Calculated properties

compound, system, method, remark, "E_bind (> 0 for bound) with respect to free NH2•, E_F at VBM(In0.5Ga0.5As) [eV]", "NH2-radical binding energy, positive if bound, Fermi level at the gap center of In0.5Ga0.5As [eV]", "E_b (positive = bound) vs. free NH2 radical, E_F = E_CBM of In0.5Ga0.5As [eV]"
"an As dangling bond (backed by one As, one Ga and one In) with added NH2 near the interface of Al2O3 on As-terminated In0.5Ga0.5As(001)", "1.3 Å into the In0.5Ga0.5As from interface 2, the lower As-terminated (001) face of In0.5Ga0.5As against Al2O3", r2SCAN meta-GGA, "one site in one model; the site was built around H, so may be tight; a lower structure may be missing; the passivant also bonds to other atoms; its depth differs with its charge; not checked against measurements", 2.63, 2.53, 2.44